Simulation summary

Within r²SCAN ΔSCF, a pair made of a niobium-on-hafnium substitution and a hydrogen interstitial in monoclinic HfO2 in #14 (charge 0, atom: O with 1 Nb at 1.96 Å and 2 Hf at 2.09 to 2.18 Å, 2.0 Å from the defect) (remark: such values missed their lab check) is found to have an O 1s binding energy shift with respect to the corresponding site in the pristine bulk of 0.28 eV, an O 1s BE shift referenced to the mean over O sites in the pristine host of 0.03 eV, an initial-state term of ΔE_B(O 1s) (defective minus perfect crystal, same site) of 0.51 eV and a core-hole screening component of the oxygen 1s XPS chemical shift vs. the same crystallographic site in the defect-free crystal of -0.23 eV. Within r²SCAN ΔSCF, a pair made of a magnesium-on-scandium substitution and a magnesium-on-scandium substitution in cubic Sc2O3 (charge 0, on the Sc site with 6 O at 2.08 to 2.16 Å and the Sc site with 6 O at 2.12 Å, atom: O with 1 O at 1.53 Å, 2 Mg at 2.04 to 2.34 Å and 1 Sc at 2.29 Å, 2.0 Å from the defect) (remark: such values missed their lab check; less sure, as charge may have moved towards the hole) is found to have a ΔE_B(O 1s) relative to the perfect crystal of 2.26 eV and a final-state term of the O 1s CLS (referenced to the defect-free bulk) of 0.13 eV. Within HSE06 ΔSCF on r²SCAN geometries, an O atom (neighbours Ga at 1.84 Å (which has 4 O), Ga at 1.85 Å (5 O), Ga at 2.02 Å (4 O); 2.54 Å from the defect) at an O vacancy holding two H (charge 0; as two H on metals; the missing O was bonded to 2 Ga and 1 Zn; nearest metals Ga at 1.7 Å, Ga at 1.9 Å, Zn at 2.0 Å, Ga at 3.0 Å and Ga at 3.2 Å) in amorphous Ga-Zn oxide (Ga:Zn = 5:1) (remark: not checked against measurements; a learned potential made the glass) is found to have a ΔE_B(O 1s) with respect to the pristine-film O average of -0.26 eV. Within PBEsol ΔSCF on r²SCAN+rVV10 geometries, an O atom (in CO; bonded to C) of reacted Mo(CO)6 (split into C5MoO5 (on O) and CO (on W)) on W(110)-(2×1)-O (θ = 1/2, 3-fold hollow sites) (areal coverage of 0.88 per square nanometer) (remark: not checked against measurements; other products may be lower) is found to have a core-level shift (CLS) of O 1s, after addition of the surface's pre-adsorption work function, with respect to O bound to C in the free hexacarbonylmolybdenum(0) molecule of -3.40 eV.